Simulation summary

low-density amorphous InGaZnO4 (5.53 g/cm³), O atom (bonded to 1 Ga and 2 Zn; 3.51 Å from the defect) at interstitial H (charge +1; as a hydroxyl; nearest metals Ga at 2.3 Å, Zn at 2.6 Å, Zn at 2.9 Å, Zn at 3.6 Å and Zn at 3.6 Å) by r2SCAN (remark: such values missed their lab check; a learned potential made the glass; includes a lasting rearrangement of the glass) -> quadrupole coupling C_Q of ¹⁷O 3.87 MHz, field-gradient asymmetry η 0.68